Q: What does RPBE on rescaled r²SCAN geometries give for an isolated [110] wire in vacuum, 0.57 nm in diameter, of AlRu [Pm-3m] (8 atoms per repeat, as Al4Ru4, 300 K, current along the wire) (remark: not checked against measurements; functionals differ widely on its moments; its moments gain little, and may vanish with more k-points)?
A: The ballistic conductance is 2.86 G₀, the ballistic conductance per cross-sectional area is 0.858 ×10¹⁵ S/m², the ratio to the bulk's ballistic conductance per area is 0.646, the ratio to the bulk's conductivity (at the same constant relaxation time) is 0.333 and the share of the ballistic conductance in the majority spin channel is 63 %.

Task: estimate the r²SCAN result for an isolated [111] wire in vacuum, 0.57 nm in diameter, of Ir [Fm-3m] (12 atoms per repeat, 300 K, current along the wire) (remark: not checked against measurements; magnetic here, unlike the bulk, perhaps spuriously; functionals differ widely on its moments).
Answer: ballistic conductance (Fermi level shifted by -0.2 eV) 1.03 G₀, ballistic conductance (Fermi level shifted by -0.1 eV) 1.23 G₀, ballistic conductance (Fermi level shifted by +0.1 eV) 3.02 G₀ and ballistic conductance (Fermi level shifted by +0.2 eV) 2.97 G₀

Q: What does r²SCAN give for an isolated [2-1-10] wire in vacuum, 1.51 nm in diameter, of Ru [P6<sub>3</sub>/mmc] (36 atoms per repeat, 300 K, current along the wire) (remark: not checked against measurements; magnetic here, unlike the bulk, perhaps spuriously; functionals differ widely on its moments; its moments gain little, and may vanish with more k-points; the k-mesh may miscount a channel)?
A: The ballistic conductance (Fermi level shifted by -0.2 eV) is 33.1 G₀, the ballistic conductance (Fermi level shifted by -0.1 eV) is 33.4 G₀, the ballistic conductance (Fermi level shifted by +0.1 eV) is 30.3 G₀ and the ballistic conductance (Fermi level shifted by +0.2 eV) is 28.5 G₀.

Q: What does PBEsol on rescaled r²SCAN geometries give for a free-standing 1.15 nm diameter [100] nanowire of RhSi [P213] (38 atoms per repeat, as Rh19Si19, 300 K, current along the wire) (remark: not checked against measurements)?
A: The ballistic conductance is 3.73 G₀, the ballistic conductance per cross-sectional area is 0.278 ×10¹⁵ S/m², the ratio to the bulk's ballistic conductance per area is 2.83 and the ratio to the bulk's conductivity (at the same constant relaxation time) is 1.74.

Task: estimate the r²SCAN result for an isolated [111] wire in vacuum, 1.33 nm in diameter, of AlIr [Pm-3m] (54 atoms per repeat, as Al27Ir27, 300 K, current along the wire) (remark: not checked against measurements; magnetic here, unlike the bulk, perhaps spuriously; functionals differ widely on its moments; its moments gain little, and may vanish with more k-points; the k-mesh may miscount a channel).
Answer: ballistic conductance (Fermi level shifted by -0.2 eV) 6.73 G₀, ballistic conductance (Fermi level shifted by -0.1 eV) 7.16 G₀, ballistic conductance (Fermi level shifted by +0.1 eV) 6.05 G₀ and ballistic conductance (Fermi level shifted by +0.2 eV) 6.10 G₀

Task: estimate the GGA-PBEsol result for an isolated [2-1-10] wire in vacuum, 0.61 nm in diameter, of Co [P6<sub>3</sub>/mmc] (7 atoms per repeat, 300 K, current along the wire) (remark: not checked against measurements; a lower magnetic state may have been missed).
Answer: ballistic conductance (Fermi level shifted by -0.2 eV) 6.12 G₀, ballistic conductance (Fermi level shifted by -0.1 eV) 6.69 G₀, ballistic conductance (Fermi level shifted by +0.1 eV) 6.77 G₀ and ballistic conductance (Fermi level shifted by +0.2 eV) 6.42 G₀

Q: What does PBEsol on rescaled r²SCAN geometries give for an isolated [110] wire in vacuum, 0.61 nm in diameter, of AlPt [P2<sub>1</sub>3] (14 atoms per repeat, as Al7Pt7, 300 K, current along the wire) (remark: not checked against measurements; partly reconstructed from the ideal cut)?
A: The ballistic conductance is 2.41 G₀, the ballistic conductance per cross-sectional area is 0.636 ×10¹⁵ S/m², the ratio to the bulk's ballistic conductance per area is 3.14 and the ratio to the bulk's conductivity (at the same constant relaxation time) is 2.86.

Q: What does PBEsol on rescaled r²SCAN geometries give for an isolated [0001] wire in vacuum, 0.65 nm in diameter, of NbSi<sub>2</sub> [P6<sub>2</sub>22] (15 atoms per repeat, as Nb5Si10, 300 K, current along the wire) (remark: not checked against measurements; partly reconstructed from the ideal cut)?
A: The ballistic conductance is 2.87 G₀, the ballistic conductance per cross-sectional area is 0.673 ×10¹⁵ S/m², the ratio to the bulk's ballistic conductance per area is 1.91 and the ratio to the bulk's conductivity (at the same constant relaxation time) is 1.51.

Task: estimate the PBEsol on rescaled r²SCAN geometries result for an isolated [100] wire in vacuum, 1.25 nm in diameter, of AsNb [I4<sub>1</sub>md] (24 atoms per repeat, as Nb12As12, 300 K, current along the wire) (remark: not checked against measurements; partly reconstructed from the ideal cut; functionals differ widely on its moments; its moments gain little, and may vanish with more k-points).
Answer: ballistic conductance (Fermi level shifted by -0.2 eV) 4.54 G₀, ballistic conductance (Fermi level shifted by -0.1 eV) 2.80 G₀, ballistic conductance (Fermi level shifted by +0.1 eV) 2.68 G₀ and ballistic conductance (Fermi level shifted by +0.2 eV) 2.75 G₀

Q: What does r²SCAN give for an isolated [110] wire in vacuum, 1.28 nm in diameter, of Al [Fm-3m] (23 atoms per repeat, 300 K, current along the wire) (remark: not checked against measurements)?
A: The ballistic conductance (Fermi level shifted by -0.2 eV) is 22.6 G₀, the ballistic conductance (Fermi level shifted by -0.1 eV) is 22.3 G₀, the ballistic conductance (Fermi level shifted by +0.1 eV) is 22.7 G₀ and the ballistic conductance (Fermi level shifted by +0.2 eV) is 25.7 G₀.

Task: estimate the PBEsol + non-self-consistent spin-orbit coupling on rescaled r²SCAN geometries result for a free-standing 0.46 nm diameter [100] nanowire of Ta [Im-3m] (3 atoms per repeat, 300 K, current along the wire) (remark: not checked against measurements; functionals differ widely on its moments; very sensitive to the Fermi level).
Answer: ballistic conductance 2.26 G₀, ballistic conductance per cross-sectional area 1.08 ×10¹⁵ S/m², ratio to the bulk's ballistic conductance per area 0.581 and ratio to the bulk's conductivity (at the same constant relaxation time) 0.410

Task: estimate the PBEsol + non-self-consistent spin-orbit coupling on rescaled r²SCAN geometries result for an isolated [110] wire in vacuum, 1.34 nm in diameter, of Nb [Im-3m] (36 atoms per repeat, 300 K, current along the wire) (remark: not checked against measurements; functionals differ widely on its moments; the k-mesh may miscount a channel).
Answer: ballistic conductance (Fermi level shifted by -0.2 eV) 8.92 G₀, ballistic conductance (Fermi level shifted by -0.1 eV) 10.8 G₀, ballistic conductance (Fermi level shifted by +0.1 eV) 9.71 G₀ and ballistic conductance (Fermi level shifted by +0.2 eV) 9.79 G₀

Task: estimate the r²SCAN result for a free-standing 1.56 nm diameter [100] nanowire of Au [Fm-3m] (45 atoms per repeat, 300 K, current along the wire) (remark: not checked against measurements).
Answer: ballistic conductance 16.9 G₀, ballistic conductance per cross-sectional area 0.685 ×10¹⁵ S/m², ratio to the bulk's ballistic conductance per area 0.790 and ratio to the bulk's conductivity (at the same constant relaxation time) 0.686

Q: What does PBEsol on rescaled r²SCAN geometries give for a free-standing 0.48 nm diameter [100] nanowire of RhAl [Pm-3m] (4 atoms per repeat, as Al2Rh2, 300 K, current along the wire) (remark: not checked against measurements)?
A: The ballistic conductance (Fermi level shifted by -0.2 eV) is 2.00 G₀, the ballistic conductance (Fermi level shifted by -0.1 eV) is 2.00 G₀, the ballistic conductance (Fermi level shifted by +0.1 eV) is 2.44 G₀ and the ballistic conductance (Fermi level shifted by +0.2 eV) is 2.12 G₀.

Task: estimate the PBEsol on rescaled r²SCAN geometries result for a free-standing 1.21 nm diameter [100] nanowire of CoSi [P213] (48 atoms per repeat, as Co24Si24, 300 K, current along the wire) (remark: not checked against measurements; functionals differ widely on its moments; the k-mesh may miscount a channel).
Answer: ballistic conductance (Fermi level shifted by -0.2 eV) 3.19 G₀, ballistic conductance (Fermi level shifted by -0.1 eV) 3.33 G₀, ballistic conductance (Fermi level shifted by +0.1 eV) 3.43 G₀ and ballistic conductance (Fermi level shifted by +0.2 eV) 2.79 G₀

Task: estimate the r²SCAN result for an isolated [10-10] wire in vacuum, 0.48 nm in diameter, of Os [P6<sub>3</sub>/mmc] (6 atoms per repeat, 300 K, current along the wire) (remark: not checked against measurements; magnetic here, unlike the bulk, perhaps spuriously).
Answer: ballistic conductance (Fermi level shifted by -0.2 eV) 2.99 G₀, ballistic conductance (Fermi level shifted by -0.1 eV) 2.92 G₀, ballistic conductance (Fermi level shifted by +0.1 eV) 2.18 G₀ and ballistic conductance (Fermi level shifted by +0.2 eV) 1.96 G₀

Task: estimate the RPBE on rescaled r²SCAN geometries result for an isolated [010] wire in vacuum, 0.95 nm in diameter, of Si<sub>2</sub>Ti [Fddd] (with a the shortest axis and c the longest, 42 atoms per repeat, as Ti14Si28, 300 K, current along the wire) (remark: not checked against measurements; partly reconstructed from the ideal cut).
Answer: ballistic conductance (Fermi level shifted by -0.2 eV) 2.66 G₀, ballistic conductance (Fermi level shifted by -0.1 eV) 2.92 G₀, ballistic conductance (Fermi level shifted by +0.1 eV) 3.41 G₀ and ballistic conductance (Fermi level shifted by +0.2 eV) 2.81 G₀

Q: What does PBEsol + non-self-consistent spin-orbit coupling on rescaled r²SCAN geometries give for a free-standing 0.78 nm diameter [100] nanowire of NbP [I41md] (10 atoms per repeat, as Nb5P5, 300 K, current along the wire) (remark: not checked against measurements)?
A: The ballistic conductance (Fermi level shifted by -0.2 eV) is 4.43 G₀, the ballistic conductance (Fermi level shifted by -0.1 eV) is 2.73 G₀, the ballistic conductance (Fermi level shifted by +0.1 eV) is 3.97 G₀ and the ballistic conductance (Fermi level shifted by +0.2 eV) is 4.01 G₀.

Task: estimate the RPBE on rescaled r²SCAN geometries result for an isolated [010] wire in vacuum, 0.46 nm in diameter, of PtSi [Pnma] (4 atoms per repeat, as Pt2Si2, 300 K, current along the wire) (remark: not checked against measurements; the relaxation wasn't fully converged; functionals differ widely on its moments; its moments gain little, and may vanish with more k-points).
Answer: ballistic conductance 2.96 G₀, ballistic conductance per cross-sectional area 1.35 ×10¹⁵ S/m², ratio to the bulk's ballistic conductance per area 3.16, ratio to the bulk's conductivity (at the same constant relaxation time) 2.61 and share of the ballistic conductance in the majority spin channel 50 %

Task: estimate the RPBE on rescaled r²SCAN geometries result for an isolated [110] wire in vacuum, 0.63 nm in diameter, of Rh [Fm-3m] (6 atoms per repeat, 300 K, current along the wire) (remark: not checked against measurements; functionals differ widely on its moments).
Answer: ballistic conductance (Fermi level shifted by -0.2 eV) 7.77 G₀, ballistic conductance (Fermi level shifted by -0.1 eV) 6.82 G₀, ballistic conductance (Fermi level shifted by +0.1 eV) 6.09 G₀ and ballistic conductance (Fermi level shifted by +0.2 eV) 5.94 G₀

Task: estimate the r²SCAN result for an isolated [001] wire in vacuum, 1.72 nm in diameter, of Al<sub>2</sub>Cu [I4/mcm] (78 atoms per repeat, as Al52Cu26, 300 K, current along the wire) (remark: not checked against measurements; the k-mesh may miscount a channel).
Answer: ballistic conductance 13.6 G₀, ballistic conductance per cross-sectional area 0.452 ×10¹⁵ S/m², ratio to the bulk's ballistic conductance per area 0.405 and ratio to the bulk's conductivity (at the same constant relaxation time) 0.178

Q: What does r²SCAN give for an isolated [110] wire in vacuum, 1.46 nm in diameter, of AlNi [Pm-3m] (58 atoms per repeat, as Al29Ni29, 300 K, current along the wire) (remark: not checked against measurements; a slightly lower magnetic state may exist)?
A: The ballistic conductance is 12.9 G₀, the ballistic conductance per cross-sectional area is 0.597 ×10¹⁵ S/m², the ratio to the bulk's ballistic conductance per area is 0.581 and the ratio to the bulk's conductivity (at the same constant relaxation time) is 0.348.

Task: estimate the PBEsol on rescaled r²SCAN geometries result for a free-standing 0.58 nm diameter [2-1-10] nanowire of Pd2Si [P-62m] (12 atoms per repeat, as Pd8Si4, 300 K, current along the wire) (remark: not checked against measurements; partly reconstructed from the ideal cut; gapped, so only thermal carriers conduct and the value is very unsure).
Answer: ballistic conductance 1.23 G₀, ballistic conductance per cross-sectional area 0.369 ×10¹⁵ S/m², ratio to the bulk's ballistic conductance per area 1.05 and ratio to the bulk's conductivity (at the same constant relaxation time) 0.449

Q: What does r²SCAN give for an isolated [110] wire in vacuum, 1.34 nm in diameter, of NiSi<sub>2</sub> [Fm-3m] (41 atoms per repeat, as Ni14Si27, 300 K, current along the wire) (remark: not checked against measurements)?
A: The ballistic conductance (Fermi level shifted by -0.2 eV) is 7.74 G₀, the ballistic conductance (Fermi level shifted by -0.1 eV) is 7.11 G₀, the ballistic conductance (Fermi level shifted by +0.1 eV) is 9.56 G₀ and the ballistic conductance (Fermi level shifted by +0.2 eV) is 9.96 G₀.

Q: What does PBEsol on rescaled r²SCAN geometries give for an isolated [100] wire in vacuum, 0.93 nm in diameter, of RuSi [Pm-3m] (16 atoms per repeat, as Ru8Si8, 300 K, current along the wire) (remark: not checked against measurements; functionals differ widely on its moments; its moments gain little, and may vanish with more k-points)?
A: The ballistic conductance (Fermi level shifted by -0.2 eV) is 8.26 G₀, the ballistic conductance (Fermi level shifted by -0.1 eV) is 8.54 G₀, the ballistic conductance (Fermi level shifted by +0.1 eV) is 5.64 G₀ and the ballistic conductance (Fermi level shifted by +0.2 eV) is 6.00 G₀.

Task: estimate the RPBE on rescaled r²SCAN geometries result for an isolated [001] wire in vacuum, 0.77 nm in diameter, of MoSi<sub>2</sub> [I4/mmm] (27 atoms per repeat, as Mo9Si18, 300 K, current along the wire) (remark: not checked against measurements).
Answer: ballistic conductance (Fermi level shifted by -0.2 eV) 5.70 G₀, ballistic conductance (Fermi level shifted by -0.1 eV) 7.30 G₀, ballistic conductance (Fermi level shifted by +0.1 eV) 3.85 G₀ and ballistic conductance (Fermi level shifted by +0.2 eV) 4.75 G₀

Task: estimate the PBEsol on rescaled r²SCAN geometries result for an isolated [100] wire in vacuum, 1.2 nm in diameter, of CoSi<sub>2</sub> [Fm-3m] (48 atoms per repeat, as Co16Si32, 300 K, current along the wire) (remark: not checked against measurements; functionals differ widely on its moments; its moments gain little, and may vanish with more k-points).
Answer: ballistic conductance (Fermi level shifted by -0.2 eV) 5.79 G₀, ballistic conductance (Fermi level shifted by -0.1 eV) 5.76 G₀, ballistic conductance (Fermi level shifted by +0.1 eV) 5.18 G₀ and ballistic conductance (Fermi level shifted by +0.2 eV) 7.37 G₀

Q: What does r²SCAN give for an isolated [100] wire in vacuum, 0.42 nm in diameter, of NiSi [Pnma] (6 atoms per repeat, as Ni3Si3, 300 K, current along the wire) (remark: not checked against measurements; partly reconstructed from the ideal cut)?
A: The ballistic conductance (Fermi level shifted by -0.2 eV) is 1.76 G₀, the ballistic conductance (Fermi level shifted by -0.1 eV) is 0.248 G₀, the ballistic conductance (Fermi level shifted by +0.1 eV) is 0.523 G₀ and the ballistic conductance (Fermi level shifted by +0.2 eV) is 1.72 G₀.

Task: estimate the RPBE on rescaled r²SCAN geometries result for a free-standing 0.48 nm diameter [2-1-10] nanowire of MoP [P-6m2] (4 atoms per repeat, as Mo2P2, 300 K, current along the wire) (remark: not checked against measurements).
Answer: ballistic conductance (Fermi level shifted by -0.2 eV) 1.32 G₀, ballistic conductance (Fermi level shifted by -0.1 eV) 2.62 G₀, ballistic conductance (Fermi level shifted by +0.1 eV) 2.00 G₀ and ballistic conductance (Fermi level shifted by +0.2 eV) 2.00 G₀

Q: What does PBEsol on rescaled r²SCAN geometries give for an isolated [100] wire in vacuum, 1.35 nm in diameter, of Cu [Fm-3m] (45 atoms per repeat, 300 K, current along the wire) (remark: not checked against measurements)?
A: The ballistic conductance (Fermi level shifted by -0.2 eV) is 17.3 G₀, the ballistic conductance (Fermi level shifted by -0.1 eV) is 17.9 G₀, the ballistic conductance (Fermi level shifted by +0.1 eV) is 18.2 G₀ and the ballistic conductance (Fermi level shifted by +0.2 eV) is 14.3 G₀.

Q: What does r²SCAN give for an isolated [100] wire in vacuum, 0.78 nm in diameter, of PTa [I4<sub>1</sub>md] (10 atoms per repeat, as Ta5P5, 300 K, current along the wire) (remark: not checked against measurements; very sensitive to the Fermi level)?
A: The ballistic conductance is 2.48 G₀, the ballistic conductance per cross-sectional area is 0.405 ×10¹⁵ S/m², the ratio to the bulk's ballistic conductance per area is 7.94 and the ratio to the bulk's conductivity (at the same constant relaxation time) is 7.42.

Task: estimate the GGA-PBEsol result for an isolated [100] wire in vacuum, 1.25 nm in diameter, of Pt [Fm-3m] (32 atoms per repeat, 300 K, current along the wire) (remark: not checked against measurements).
Answer: ballistic conductance 21.5 G₀, ballistic conductance per cross-sectional area 1.36 ×10¹⁵ S/m², ratio to the bulk's ballistic conductance per area 0.621 and ratio to the bulk's conductivity (at the same constant relaxation time) 0.295